Simulation summary

Compound, System, Functional, d(As–Sb) at the TS (bond formed) [Å], d(Si–O) at the TS (bond formed) [Å], TS bond length of the Sb–Si bond that is cleaved [Å], TS bond length of the As–O bond that is cleaved [Å], Lower bound on the imaginary frequency of the transition state [cm⁻¹]
α-cristobalite SiO2(101) with 4.9 single Si-OH groups per nm², "reaction O-As(OEt)2* + Sb(SiMe3)3 → O-As(OEt)(Sb(SiMe3)2)* + SiMe3(OEt) (ligand swap with a co-reactant; following O-H* + As(OEt)3 → O-As(OEt)2* + EtOH; the grafted As is bonded to one O of the surface), 1.63 nm² cell", r2SCAN+rVV10, 3.49, 1.92, 3.15, 1.90, 62